At the DFT (PBEsol) level, YCo (Cmcm) shows a density of states within about 0.2 eV of the Fermi level of 1.037 states/eV per atom, a mean Fermi velocity of 1.650 10⁵ m/s, a shear modulus (Hill average) of 30.89 GPa, a Young's modulus (Hill average) of 81.89 GPa, a Poisson's ratio (Hill average) of 0.326 and a longitudinal speed of sound in a polycrystal of 4.326 km/s.
According to HSE06 hybrid DFT, CaAuBi (P63mc) (-1.5% biaxial strain in the (0001) plane) has a density of states within about 0.2 eV of the Fermi level of 0.051 states/eV per atom.